Computed values

LaOs$_2$Ge$_2$ (space group I4/mmm, No. 139) | DFT-r2SCAN | elastic stiffness coefficient c$_{33}$ 189.5 GPa | elastic stiffness coefficient c$_{44}$ 70.65 GPa | Poisson's ratio ν$_H$ in the Hill approximation 0.283 | speed of sound (longitudinal, polycrystalline) 4.396 km s⁻¹ | shear sound speed (polycrystalline) 2.417 km s⁻¹ | θ$_D$^el 301.2 K